Simulation summary

| formula | space group | system | method | remark | result |
|---|---|---|---|---|---|
| lutetium(III) fluoride | P-3m1 | -2.4% uniaxial strain along [0001] | r²SCAN | - | total energy per atom referenced to zero strain 8.231 meV atom⁻¹; uniaxial stress σ (positive in tension) -8.586 GPa |
| Si7Ge | P-43m | +1.2% biaxial strain in the (001) plane | GGA-PBEsol | - | total energy per atom referenced to zero strain 2.932 meV atom⁻¹; average in-plane stress (tensile positive) 1.906 GPa |
| RbSn2P3O12 | R-3 | +1.6% uniaxial strain along [0001], other dimensions held | GGA-PBEsol | - | total energy per atom referenced to zero strain 1.295 meV atom⁻¹; uniaxial stress σ (positive in tension) 2.409 GPa |
| MgMn4S6 | R-3 | -1.2% biaxial strain in the (0001) plane | PET-OMat-S (machine-learned potential) | - | total energy per atom referenced to zero strain 1.440 meV atom⁻¹; average in-plane stress (tensile positive) -1.010 GPa |
| rutile copper difluoride | P4_2/mnm | -1.2% biaxial strain in the (001) plane | MACE-MPA-0 (machine-learned potential) | - | total energy per atom referenced to zero strain 0.648 meV atom⁻¹; average in-plane stress (tensile positive) -0.814 GPa |
| AuAlSe2 | Pmn2_1 | -2.4% uniaxial strain along [100] | PBE+D3(BJ) | - | total energy per atom referenced to zero strain 3.172 meV atom⁻¹; uniaxial stress σ (positive in tension) -1.808 GPa |
| GeCSi6 | R3 | -3% biaxial strain in the (0001) plane, other dimensions held | r²SCAN | doubtful | total energy per atom referenced to zero strain 23.66 meV atom⁻¹ |
| HfZrN2 | P4/mmm | -1% uniaxial strain along [110] | SevenNet-l3i5 (machine-learned potential) | - | total energy per atom referenced to zero strain 1.657 meV atom⁻¹; uniaxial stress σ (positive in tension) -4.501 GPa |
| CuPt-ordered InGaAs2 | R3m | +1.2% biaxial strain in the (0001) plane | LDA | - | total energy per atom referenced to zero strain 3.019 meV atom⁻¹; average in-plane stress (tensile positive) 1.570 GPa |
| InGa3Al2N6 | Cm | -1% uniaxial strain along [100] | MACE-MPA-0 (machine-learned potential) | - | total energy per atom referenced to zero strain 0.950 meV atom⁻¹; uniaxial stress σ (positive in tension) -2.535 GPa |
| InGaO3 | R32 | -1% biaxial strain in the (0001) plane | GGA-PBEsol | - | total energy per atom referenced to zero strain 2.841 meV atom⁻¹; average in-plane stress (tensile positive) -3.841 GPa |
| zinc-blende SnGe | - | +3% biaxial strain in the (001) plane | GFN1-xTB (tight binding) | - | total energy per atom referenced to zero strain 10.66 meV atom⁻¹; average in-plane stress (tensile positive) 1.968 GPa |
| CrFeCN | P3m1 | -2.4% biaxial strain in the (0001) plane, other dimensions held | MACE-MPA-0 (machine-learned potential) | doubtful | total energy per atom referenced to zero strain 21.97 meV atom⁻¹; average in-plane stress (tensile positive) -16.79 GPa |
| Co4Al3Si | R3 | +1.6% biaxial strain in the (0001) plane | SevenNet-l3i5 (machine-learned potential) | - | total energy per atom referenced to zero strain 5.431 meV atom⁻¹; average in-plane stress (tensile positive) 4.460 GPa |
| antiperovskite Cu3PdN | - | +3% biaxial strain in the (110) plane | SevenNet-l3i5 (machine-learned potential) | - | total energy per atom referenced to zero strain 12.84 meV atom⁻¹; average in-plane stress (tensile positive) 5.928 GPa |
| rutile-type ZrO2 | P42/mnm | +2.4% biaxial strain in the (100) plane, other dimensions held | PET-OMat-S+D3(BJ) (machine-learned potential) | - | total energy per atom referenced to zero strain 21.32 meV atom⁻¹; average in-plane stress (tensile positive) 10.49 GPa |